DFT results

WC predicts that Mn2Fe2CoPd2Ni [Fmmm] (remark: doubtful: it includes the strain energy of another functional's geometry) has an enthalpy of mixing ΔH_mix from the I4/mmm end members Fe4CoPd2Ni and Mn4CoPd2Ni of 52.47 meV atom⁻¹. DFT (PBEsol) gives Mn3FeCoPd2Ni [C2/m] (remark: doubtful: the cell and its end members may not have kept one structure) an enthalpy of mixing ΔH_mix from the I4/mmm end members Fe4CoPd2Ni and Mn4CoPd2Ni of 37.70 meV atom⁻¹.